Calculated properties

DFT (PBEsol) run on hexagonal gadolinium(III) oxide (P-3m1, no. 164), under +1.12% shear between [1-100] and [0001] finished: computed band gap Eg = 2.97 eV; vs lab value: unstrained Gd2O3 (Ia-3): band gap 5.5 eV
B3LYP run on HgBe3S3Se (R3m, no. 160) finished: computed band gap Eg = 2.52 eV
rVV10 run on HfSSe (P3m1), at 1.5 GPa finished: computed band gap Eg = 0.27 eV
hybrid DFT (HSE06) run on MgYAg2 (P4/mmm) finished: computed band gap Eg = 0.00 eV
TASK run on PbSe (lead(II) selenide) (P4/nmm, no. 129) finished: computed band gap Eg = 0.97 eV; vs lab value: PbSe (phase not stated): band gap 0.26 eV (298 K, direct, at L, optical absorption)
hybrid DFT (HSE06) run on CaB2HfO6 (R-3c, no. 167), -3.6% equibiaxial strain in (0001) finished: computed band gap Eg = 6.89 eV
DFT-LDA run on χ-WCo3, -1% equibiaxial strain in (0001) finished: computed band gap Eg = 0.00 eV
hybrid DFT (HSE06) run on AgSc2In (Pmmm, no. 47) finished: computed band gap Eg = 0.00 eV
hybrid DFT (HSE06) run on Eu2O2Se (P-3m1), -1% uniaxial strain along [11-20] (remark: doubtful) finished: computed band gap Eg = 0.90 eV
hybrid DFT (HSE06) run on LaSi2NbO8 (I-4m2) finished: computed band gap Eg = 3.79 eV
hybrid DFT (HSE06) run on TiGe3C4 (P3m1, no. 156) finished: computed band gap Eg = 1.42 eV
HSEsol run on VZrPtS6 (P3m1, no. 156), fixed HfZrPtS6 cell finished: computed band gap Eg = 0.00 eV
HSEsol run on HfZrSi2O8 (I-4, no. 82), +1.2% equibiaxial strain in (001) finished: computed band gap Eg = 5.92 eV
hybrid DFT (HSE06) run on PtPN (P213) finished: computed band gap Eg = 2.19 eV
rVV10 run on W3MoS3Se5 (P3m1, no. 156), +2% equibiaxial strain in (0001) finished: computed band gap Eg = 0.18 eV
MN15-L run on Na2CaHfTe4 (P2/m), -2.4% biaxial strain in the (001) plane finished: computed band gap Eg = 0.28 eV
hybrid DFT (HSE06) run on Sr2Bi3 (Immm, no. 71), fixed Ba2Bi3 cell finished: computed band gap Eg = 0.00 eV
hybrid DFT (HSE06) run on InGa2AlP4 (Amm2, no. 38) finished: computed band gap Eg = 1.91 eV
r2SCAN50+SOC run on SrCa2PbTe4 (P2/m, no. 10) finished: computed band gap Eg = 4.12 eV
hybrid DFT (HSE06) run on AgTaCl6 (R-3, no. 148) finished: computed band gap Eg = 3.35 eV
r2SCAN50 run on Pb2O3 (lead sesquioxide) (P21/c, no. 14) finished: computed band gap Eg = 4.44 eV
rSCAN run on Pb4Te2Br3Cl (Cm, no. 8) finished: computed band gap Eg = 2.03 eV
RS-DDH run on Rb2K2Au4SeS3 (Imm2, no. 44) finished: computed band gap Eg = 3.46 eV
HISS run on Ta2W5 (R-3m, no. 166) finished: computed band gap Eg = 0.00 eV
PBEsol+U run on NiF3 (nickel trifluoride) (Pm-3m, no. 221) finished: computed band gap Eg = 0.00 eV
DFT (PBEsol) run on SrAg2S2 (I41/amd, no. 141), +2% strain along [110], no Poisson relaxation finished: computed band gap Eg = 1.88 eV
hybrid DFT (HSE06) run on Sc3InN4 (I4/mmm) finished: computed band gap Eg = 1.58 eV
SCAN0 run on LaInTe2 (R3m, no. 160), [11-20] axis strained uniaxially by +1% finished: computed band gap Eg = 1.77 eV
rev-vdW-DF2 run on HfIrCu2 (P4/mmm) finished: computed band gap Eg = 0.00 eV
DFT (PBEsol) run on K4SiCN4 (C2/m, no. 12) finished: computed band gap Eg = 1.26 eV
DFT (r2SCAN) run on TiSiP2 (Pm), on the lattice of ZrSiP2 finished: computed band gap Eg = 0.00 eV
WC run on hafnium indium carbide MAX phase finished: computed band gap Eg = 0.00 eV; vs lab value: band gap 0 eV (211 MAX phase, a metal, no gap)